DFT results

| compound | space group | system | method | remark | σ_abs at the first N K-edge XAS peak (BSE) [Mb] |
|---|---|---|---|---|---|
| CdCN2 | R-3m, no. 166 | - | the Bethe-Salpeter equation for an X-ray absorption spectrum (on r2SCAN's bands) | - | 2.12 |
| SrTiN2 | P4/nmm, no. 129 | - | the Bethe-Salpeter equation for an X-ray absorption spectrum (on r2SCAN's bands) | at one of N's 2 sites | 2.15 |
| MgGa2SiN4 | Pmn21 | element: N, site: N2 | the Bethe-Salpeter equation for an X-ray absorption spectrum (on r2SCAN's bands) | at one of N's 3 sites | 2.92 |
| Mg2InSbN4 | Pmn21, no. 31 | - | the Bethe-Salpeter equation for an X-ray absorption spectrum (on r2SCAN's bands) | at one of N's 3 sites | 2.09 |
| SrP6N12H4 | Fmm2 | - | the Bethe-Salpeter equation for an X-ray absorption spectrum (on r2SCAN's bands) | at one of N's 4 sites | 2.59 |
| SrNH | Pnma, no. 62 | - | the Bethe-Salpeter equation for an X-ray absorption spectrum (on r2SCAN's bands) | - | 2.30 |
| KNO2 | Cm | - | the Bethe-Salpeter equation for an X-ray absorption spectrum (on r2SCAN's bands) | - | 7.35 |
| wurtzite-derived Zn3MoN4 | - | - | the Bethe-Salpeter equation for an X-ray absorption spectrum (on r2SCAN's bands) | at one of N's 3 sites | 1.83 |
| ZnCN2 | R-3m, no. 166 | - | the Bethe-Salpeter equation for an X-ray absorption spectrum (on r2SCAN's bands) | - | 2.38 |
| Al6C3N2 | R-3m, no. 166 | - | the Bethe-Salpeter equation for an X-ray absorption spectrum (on r2SCAN's bands) | - | 1.79 |
| Si(CN2)2 | Pn-3m, no. 224 | - | the Bethe-Salpeter equation for an X-ray absorption spectrum (on r2SCAN's bands) | - | 4.03 |
| sinoite (Si2ON2) | - | - | the Bethe-Salpeter equation for an X-ray absorption spectrum (on r2SCAN's bands) | - | 3.86 |
| Hf3O3N2 | Cmcm, no. 63 | - | the Bethe-Salpeter equation for an X-ray absorption spectrum (on r2SCAN's bands) | - | 2.94 |
| PrNHCl | P63mc, no. 186 | - | the Bethe-Salpeter equation for an X-ray absorption spectrum (on r2SCAN's bands) | - | 2.25 |
| Ti3O3N2 | Cmcm | - | the Bethe-Salpeter equation for an X-ray absorption spectrum (on r2SCAN's bands) | - | 2.52 |
| Sr2Si5N8 | Pmn21, no. 31 | - | the Bethe-Salpeter equation for an X-ray absorption spectrum (on r2SCAN's bands) | at one of N's 6 sites | 1.61 |